Task: estimate the PBEsol result for CrHfN2 [P3m1, no. 156].
Answer: net magnetic moment 0.6 μB/atom

Q: What does PBE+D3(BJ) give for Pb4CuSe4S4 [R3m, no. 160]?
A: The density of states within about 0.4 eV of the Fermi level is 0.519 states/eV per atom.

Q: What does PBE give for NbKO3 [C2/m, no. 12]?
A: The shortest distance from Nb to another atom is 1.971 Å.

Q: What does SevenNet-l3i5 (machine-learned potential) give for tetragonal CuBa2Tl2O6?
A: The formation energy is -1.4 eV/atom.

Q: What does PBEsol give for LuB6 [Pm-3m, no. 221]?
A: The density of states within about 0.2 eV of the Fermi level is 0.116 states/eV per atom, the shear modulus (Hill average) is 56.78 GPa, the Young's modulus (Hill average) is 154.0 GPa, the elastic constant C11 is 455.7 GPa, the elastic constant C12 is 39.90 GPa and the elastic constant C44 is 13.84 GPa.

Q: What does PBEsol give for SnSi3O8 [C2] (+3% biaxial strain in the (001) plane)?
A: The longest distance from O to its first shell of neighbours is 1.635 Å and the strain normal to the (001) plane is 0.059 %.

Q: What does LDA give for Ga2PAs [Pm] (+1.2% biaxial strain in the (010) plane)?
A: The mean electron effective mass is 0.07 m_e.

Task: estimate the r²SCAN result for MgCNi3 [Pm-3m, no. 221].
Answer: lowest optical phonon at the zone centre (negative if imaginary) 133.1 cm⁻¹

Task: estimate the PBE+D3(BJ) result for Bi2SnSb2Te7 [P-3m1, no. 164] (at 0.5 GPa).
Answer: lowest optical phonon at the zone centre (negative if imaginary) 21.80 cm⁻¹

Task: estimate the GW (G₀W₀@PBE) result for HfO2 [P4_2/nmc, no. 137] (+1.6% biaxial strain in the (001) plane, other dimensions held).
Answer: calculated smallest direct gap 6.207 eV
In experiments on unstrained HfO2 (phase not stated), the smallest direct gap is 5.9 eV.

Q: What does PBE give for Fe [I4/mmm, no. 139] (-1.5% biaxial strain in the (001) plane, other dimensions held)?
A: The net magnetic moment is 0.0 μB/atom.
Experimentally, Fe (bct, I4/mmm) has a saturation moment per atom of 2.2 μB (40 K, 0.8 nm film on MgO(001), Au capped, polarised neutron reflection).

Q: What does WC give for CoNi2GeAl2 [P4mm, no. 99] (+2.4% uniaxial strain along [110])?
A: The density of states within about 0.2 eV of the Fermi level is 0.541 states/eV per atom, the spin polarisation near the Fermi level is -12.71 % and the largest spin moment on one atom is 0.626 μB.